Crystal & Space group & Case & Theory & Result \\
\hline
Ag2 Si2 Y1 & I4/mmm, No. 139 & - & r²SCAN & a-axis lattice constant 4.134 Å; lattice constant c 10.75 Å \\
Al7 As5 P2 & Cm, No. 8 & - & r²SCAN & a-axis lattice constant 17.32 Å; b-axis length 3.974 Å; lattice constant c 9.733 Å \\
Pt1 Y2 Zn5 & P2₁/m, No. 11 & - & r²SCAN & a-axis lattice constant 4.140 Å; b-axis length 8.881 Å; lattice constant c 8.267 Å \\
Co1 Mo5 Ru8 & Cm, No. 8 & - & r²SCAN & a-axis lattice constant 22.65 Å; b-axis length 2.720 Å; lattice constant c 6.397 Å \\
Ga4 Pd3 Sr2 Zn1 & P4̄m2, No. 115 & - & r²SCAN & a-axis lattice constant 4.396 Å; lattice constant c 10.37 Å; density 6.950 g/cm³; mean nearest-neighbour (NN) spacing 2.719 Å; avg. distance from Ga to its 4 NNs 2.560 Å \\
CaRhSi & P4/nmm & As substituting for Si, 1 in 8 & r²SCAN & a-axis lattice constant 4.106 Å; lattice constant c 6.995 Å; average distance from the impurity site to the 4 nearest atoms 2.590 Å; ΔV/V (per-atom volumes) 0.626 % \\
SrCa3Zn2 & P4/mmm & - & r²SCAN & a-axis lattice constant 3.756 Å; lattice constant c 13.62 Å; density 2.927 g/cm³; mean nearest-neighbour (NN) spacing 3.281 Å; minimum distance between any two atoms 3.180 Å \\
cubic caesium sodium bismuth chloride & - & Cl-site O, 1 in every 18 substituted & HSE & a-axis lattice constant 10.87 Å; average distance from the impurity site to the 2 nearest atoms 2.148 Å; ΔV/V (per-atom volumes) -2.687 % \\
SrPt4Ge12 & Im-3 & Au substituting for Pt, 12.5% Au & r²SCAN & a-axis lattice constant 8.701 Å; average distance from the impurity site to the 6 nearest atoms 2.597 Å; ΔV/V (per-atom volumes) 0.620 % \\
Al3 As1 Ga1 P3 & Cm, No. 8 & Ga-site Ge, 1 in every 4 substituted & r²SCAN & a-axis lattice constant 12.98 Å; b-axis length 3.903 Å; lattice constant c 6.772 Å; average distance from the impurity site to the 4 nearest atoms 2.418 Å; ΔV/V (per-atom volumes) 0.244 % \\
Co1 Fe8 Ni1 & P3m1, No. 156 & - & GGA-PBEsol & a-axis lattice constant 2.433 Å; lattice constant c 19.42 Å \\
niobium(IV) selenide & P6₃/mmc, No. 194 & Nb-site Ru (site 2 of 2), 1 in every 16 substituted & r2SCAN+D3(BJ) & a-axis lattice constant 3.453 Å; lattice constant c 25.12 Å; average distance from the impurity site to the 6 nearest atoms 2.536 Å; ΔV/V (per-atom volumes) -0.513 % \\
MgY2ScC & P4/mmm & - & r²SCAN & a-axis lattice constant 5.042 Å; lattice constant c 4.532 Å \\
Pd2 Ru1 Ta1 & P4/mmm, No. 123 & Ru-site Mn, 1 in every 8 substituted & GGA-PBEsol & a-axis lattice constant 3.817 Å; lattice constant c 4.023 Å; average distance from the impurity site to the 12 nearest atoms 2.745 Å; ΔV/V (per-atom volumes) -0.021 % \\
Hf2 N5 Nb1 Zr2 & I4mm, No. 107 & N-site P (next to 4 Hf and 2 Zr), 1 in every 25 substituted & r²SCAN & a-axis lattice constant 3.217 Å; lattice constant c 22.94 Å; average distance from the impurity site to the 6 nearest atoms 2.434 Å; ΔV/V (per-atom volumes) 2.178 % \\
body-centered cubic molybdenum & - & substitutional Pd dopant, 1 in every 32 substituted & r²SCAN & a-axis lattice constant 3.149 Å; average distance from the impurity site to the 8 nearest atoms 2.783 Å; ΔV/V (per-atom volumes) -0.140 % \\